First-principles data

Compound  Symmetry  System  Functional  Remark  Result
rhombohedral Mg2 Se1 Te1  #160  neutral Se self-interstitial (Seᵢ), 52-atom supercell, elemental reference states  GGA-PBEsol  -  E_form 0.77 eV
tetragonal strontium calcium cobalt nitride (SrCaCo₄N₄)  #97  -  HSE  -  ΔH_f 0.02 eV per atom
MgZn2SSe2  I-4m2  neutral S-on-Mg antisite, 54-atom cell  PBEsol+D3(BJ)  -  calculated largest spacing between adjacent energy levels near the Fermi level 1.091 eV; calculated energy of the lowest unoccupied state relative to the highest occupied state 1.091 eV
hexagonal intermetallic Be₂Hf(11-20) surface  #191  7.5 Å thick  r²SCAN  -  nearest-neighbor distance averaged over all atoms 2.320 Å; film thickness (nucleus to nucleus) 5.581 Å; shortest interatomic distance 2.150 Å
monoclinic barium magnesium aluminum arsenide (Ba₂MgAl₂As₄)  #12  (010) surface plane, 8.1 Å thick  r²SCAN  -  ionization potential 3.49 eV
tetragonal Ge1 O1 Sc1  #129  -  LDA  -  density of states N(E) averaged over approximately E_F ± 0.4 eV 0.202 states/eV per atom
Pb3SnS4  P21/m  (010) surface, 4.1 Å film  r²SCAN+rVV10  -  ionization potential 4.89 eV
AgBO2  I-42d  -  SevenNet-l3i5 (machine-learned potential)  -  ΔH_f -1.35 eV per atom
Sn3Sb2As  I4/mmm  (001) surface, 17.9 Å film  HSE12  doubtful  electron work function 4.34 eV
cubic calcium silver rhodium hydride (CaAgRhH₆)  #216  Na dopant on a Ca site (NaCa), site fraction 1/8  mBEEF  doubtful: it includes the strain energy of another functional's geometry  ΔE_sub 3.73 eV
monoclinic As1 Li1 S1 Se1(010) surface  #8  13.2 Å thick  HSEsol  -  ionization potential 5.53 eV
V4AlB5  Amm2  -  PET-MAD-S 1.6 (machine-learned potential)  -  ΔH_f -0.67 eV per atom